First-principles data

Ba2TaO4 (C2/m) / r²SCAN+rVV10 / formation enthalpy: -3.06 eV/atom
Ba2Ni3O8 (C2/m), conduction electrons / HSE06+SOC / thermopower at 300 K for a doping level of 1e+18 cm⁻³: -693 uV/K / thermopower at 300 K for a doping level of 1e+19 cm⁻³: -494 uV/K / thermopower at 300 K for a doping level of 1e+20 cm⁻³: -297 uV/K / thermopower at 300 K for a doping level of 1e+21 cm⁻³: -112 uV/K
ScIrGa (Pnma) / r2SCAN / size of the Ir NMR quadrupolar coupling CQ: 529 MHz / highest NQR transition frequency for Ir: 278 MHz
8H-SiC (P63mc), positive charge carriers (holes) / HSE06+SOC / (S²σ/τ)_max at T = 600 K: 34 ×10¹⁰ W/(m K² s) / (S²σ/τ)_max at T = 900 K: 60 ×10¹⁰ W/(m K² s)
Lu6WO12 (R-3), W_Lu center / r²SCAN with HSE06 band edges (remark: further charges may be stable) / ZPL (h⁺ capture at q = +2): 3.07 eV / lattice relaxation energy for hole capture by the +2 charge state: 0.93 eV / avg. phonon energy (h⁺ capture at q = +2): 69 meV / HR factor S, lower limit (h⁺ capture, charge state +2): 13.6 / classical hole capture barrier from the configuration coordinate diagram (initial charge +2): 1.24 eV / peak emission energy Eem for hole capture at charge +2 (if radiative): 2.14 eV
Mg8IrGe2 (C2/m), 193Ir Mössbauer spectrum / r2SCAN / quadrupolar splitting for Ir: 2.32 mm/s / electric field gradient Vzz at Ir: 14.0 ×10²¹ V/m² / electric field gradient asymmetry η at the iridium nucleus: 0.69
YTiIrO6 (C2/c) / r²SCAN shifted to the HSE06 gap / n(589 nm): 1.75
Rb5UO6 (C2/m) / r2SCAN / theoretical energy band gap: 0.22 eV
sillenite-type Bi12TiO20, Ti_Bi center, optimal growth conditions for forming the defect / r²SCAN with HSE06 band edges (remark: further charges may be stable) / formation energy at the VBM for charge state +1: -0.91 eV
CaMoN3 (C2/m), at 600 kelvin / r2SCAN / median vg (heat carriers, highest-κ direction): 2.7 km/s / τ_median of heat carriers along the axis of largest κ: 1.9 ps
Sr2Cu (Pnma) / r²SCAN+rVV10 / density of states at the Fermi level: 0.56 per eV per atom
Rb3Ag2CuCl8 (C2/m) / r²SCAN+U+rVV10 / energy above the convex hull: 73 meV atom⁻¹ / density ρ: 3.52 g cm⁻³
Sr3ZnTa2O9 (P-3m1), holes / HSE06+SOC / thermopower at 300 K for a doping level of 1e+18 cm⁻³: 748 uV/K / thermopower at 300 K for a doping level of 1e+19 cm⁻³: 550 uV/K / thermopower at 300 K for a doping level of 1e+20 cm⁻³: 356 uV/K / thermopower at 300 K for a doping level of 1e+21 cm⁻³: 184 uV/K
Fd-3m silicon (110)/P3221 silica (10-10) heterojunction / r²SCAN+rVV10 with HSE06 band edges / barrier height for holes going from Si to SiO2: 4.18 eV / barrier height for electrons going from SiO2 to Si: -2.57 eV; vs measured: the interface of SiO2 with Si: valence band offset = 4.7 eV (Si's edge is the higher, barrier for hole injection into gate oxide), conduction band offset = 3.15 eV (SiO2's edge is the higher, approximate, intrinsic barrier height)
a-Te-S-Sb (38 at.% S and 13 at.% Sb, balance Te) / r²SCAN+rVV10 / E_form: 0.027 eV/atom
VMnIrGa (I-4m2) / r2SCAN / electric field gradient Vzz at Mn: 0.46 ×10²¹ V/m²
TaNb2Ir (Ama2) / r2SCAN / size of the Ir NMR quadrupolar coupling CQ: 40.9 MHz / highest NQR transition frequency for Ir: 21.7 MHz
PuSnBr5 (P-1) / r²SCAN+rVV10 / electric field gradient Vzz at Sn: -6.77 ×10²¹ V/m² / electric field gradient asymmetry η at the tin nucleus: 0.28
MgTiAu2 (Pmmm) / r2SCAN / electric field gradient asymmetry η at the magnesium nucleus: 0.27
Pna21 BiInO3(010) on Pm-3m KMnF3(110) / r²SCAN+rVV10 with HSE06 band edges / barrier height for electrons going from KMnF3 to BiInO3: -1.65 eV
ScNiIrSi3 (I4/mmm) / r2SCAN / electric field gradient Vzz at Ir: 20.4 ×10²¹ V/m² / electric field gradient asymmetry η at the iridium nucleus: 0.00 / size of the Ir NMR quadrupolar coupling CQ: 402 MHz / highest NQR transition frequency for Ir: 201 MHz
Sr2ZnHfS5 (Cmc21) / r²SCAN+SOC / Seebeck coefficient along a at zero doping and T = 600 K: -826 uV/K / intrinsic b-axis thermopower at 600 K: 840 uV/K
CaSeO4 (I41/a), interstitial Ca / r²SCAN with HSE06 band edges (remark: further charges may be stable) / FWHM at 300 K of the luminescence from hole capture by a centre of charge 0: 0.70 eV
RbU(SO4)2 (P63/mmc) / r²SCAN+U / electric field gradient Vzz at Rb: 1.26 ×10²¹ V/m² / size of the Rb NMR quadrupolar coupling CQ: 4.06 MHz / highest NQR transition frequency for Rb: 2.03 MHz / electric field gradient Vzz at S: 0.51 ×10²¹ V/m²